First-principles data

Q: What does r2SCAN give for Ar bound to the Al vacancy in TiAlN$_2$ (I4$_1$/amd, #141) (Ar next to 6 N and 3 Ti and 5 Al, one Ti atom moved from its own site to a site of Al) (remark: not checked against measurements; the small cell strains the interstitial, raising its energy; the lone vacancy reconstructs, with one Ti atom moved from its own site to a site of Al)?
A: The binding energy of interstitial Ar to the vacancy (positive if they attract, without zero-point energy) is 5.40 eV and the binding energy of interstitial Ar to the vacancy (positive if they attract, with zero-point energy) is 5.40 eV.